Calculated properties

Formula	Space group	System	Method	Remark	Heat of formation [eV/atom]
magnesium gallium scandium oxide (MgGaScO4)	Imma	-	GGA-PBEsol	-	-2.8
Cs2SeBr6	Fm-3m	-	GGA-PBEsol	-	-1.1
Ge2BiGaTe5	P3m1	-	rev-vdW-DF2	-	-0.1
calcium titanium tin oxide (Ca2TiSnO6)	P4mm	-	WC	doubtful: it includes the strain energy of another functional's geometry	-2.7
intermetallic MnFe2	C2/m	-	SCAN	doubtful: it includes the strain energy of another functional's geometry	0.1
strontium aluminum lead oxide (SrAl2PbO6)	R32	-	DFT-LDA	doubtful: it includes the strain energy of another functional's geometry	-2.7
intermetallic CaZrNi10	P6/mmm	-	GGA-PBE	-	-0.2
TiMoN2	P3m1	-	GGA-PBE	-	-0.8
indium aluminum antimonide (InAl4Sb5)	Cm	-	DFT-LDA	-	-0.1
MoPdGe2	P21	-	PET-OMat-S (machine-learned potential)	-	-0.2
copper rhodium arsenide (CuRhAs)	P-62m	-	WC	doubtful: it includes the strain energy of another functional's geometry	-0.2
strontium copper germanide (SrCu2Ge2)	I4/mmm	-	WC	-	-0.4
ruthenium cobalt nickel silicide (RuCo2NiSi8)	Cm	-	MACE-MPA-0 (machine-learned potential)	-	-0.4
lithium vanadium selenide (Li2VSe2)	P-4m2	in the ferromagnetic phase	GGA-PBEsol	-	-0.8
strontium calcium fluoride (SrCa2F6)	P-3m1	-	GGA-PBEsol	-	-3.9
Rb2Bi3	Fmmm	-	r²SCAN	-	-0.4
Ga4TeSe2S	P3m1	ordered, space group P3m1, 12% unlike pairs	rev-vdW-DF2	doubtful: it includes the strain energy of another functional's geometry	-0.5
intermetallic Pd2Mg3	P-3m1	-	GGA-PBEsol	-	-0.5
Ta2HfNbCo6Ga2	P3m1	-	optB88-vdW	-	-0.3
Ru2BSb	P21	-	r²SCAN	doubtful: it includes the strain energy of another functional's geometry	0.2
Mn3CoF8	P-4	-	PBE+U	-	-2.8
lithium cobalt fluoride (Li3CoF6)	R-3	-	GGA-PBE	-	-2.5
intermetallic LiY2Zn8In	Pmmm	-	r²SCAN	doubtful: it includes the strain energy of another functional's geometry	-0.3
Sc2Bi2AsCl	P3m1	-	DFT-LDA	doubtful: it includes the strain energy of another functional's geometry	-0.7
GaB3SbN3	R3m	-	PET-OMat-S (machine-learned potential)	-	-0.4
AsSb3Se3Te3	R3m	-	SevenNet-0+D3(BJ) (machine-learned potential)	-	-0.2
Ta4C	Pm-3m	-	LAK	doubtful: it includes the strain energy of another functional's geometry	-0.2
magnesium zinc mercury telluride (MgZnHgTe3)	C2221	-	PET-MAD-S 1.6 (machine-learned potential)	-	-0.6
intermetallic LaMn2Ni3	P6/mmm	-	r²SCAN	doubtful: it includes the strain energy of another functional's geometry	-0.2
AgSe	Cccm	-	GGA-PBEsol	doubtful: it includes the strain energy of another functional's geometry	0.0
HfTi2Nb2N5	R3m	-	SevenNet-0 (machine-learned potential)	-	-1.5
Sn2GeSi7	Imm2	-	GGA-PBEsol	-	0.1